CsSnH$_{3}$F$_{4}$ (space group P-1), no spin / r²SCAN+rVV10 / ρ: 4.00 g/cm3 / energy of cohesion: 3.44 eV/atom
LiMoN2H3 (space group P-6m2) / vdW-DF3-opt2 / net magnetization: 0.00 μB per atom
Ga$_{2}$I$_{3}$ (space group R-3) / r2SCAN / high-frequency dielectric constant: 5.17
CaIrO3-type calcium titanium oxide / HSE06 / calculated energy band gap: 3.60 eV [measured: CaTiO3 (Pnma): band gap = 3.4 eV (ceramic, approximate)]
AlCu$_{2}$Pt$_{2}$ (space group I4/mmm) / r2SCAN / ρ: 13.56 g/cm3 / energy of cohesion: 5.12 eV/atom / DOS at E$_{F}$: 0.21 per eV per atom
Na$_{2}$N$_{2}$O$_{5}$ (space group C2) / r2SCAN / highest piezoelectric coupling k² for thickness-longitudinal vibration: 7.5 % / largest e$_{33}$ over all crystal orientations: 0.46 C m⁻²
K3Cu3Ta2S8 (space group C2/c) / r²SCAN+rVV10 / calculated energy band gap: 2.39 eV
NaCl-type PaAs / PBEsol / ρ$_{ph}$(300 K) along the most conductive axis: 8.79 micro-ohm cm / maximum-to-minimum directional resistivity ratio: 1.00 / Ziman resistivity ρ$_{e}$-ph at T = 77 K: 1.63 micro-ohm cm / relative temperature coefficient of the electron-phonon resistivity, d(ln ρ)/dT, at 300 K: 0.35 % per K / electron momentum relaxation time at 300 K (Drude model): 72.6 fs / unscreened plasma energy ħω_p calculated with the PBEsol functional: 2.77 eV
SrYSi2 (space group Amm2) / r2SCAN / volume per atom: 24.5 A^3/atom
Sn$_{3}$RhPO$_{4}$ (space group R3) / r²SCAN+rVV10 / net magnetization: 0.00 μB per atom
YCu2Sn2 (space group P4/nmm) / r2SCAN / ρ: 7.43 g/cm3 / formation energy with respect to competing phases: 48 meV per atom / energy of cohesion: 4.05 eV/atom / DOS at E$_{F}$: 0.30 per eV per atom
Ga2GeSe2 (space group P3m1) / optB86b-vdW / ρ: 4.96 g/cm3 / formation energy with respect to competing phases: 9 meV per atom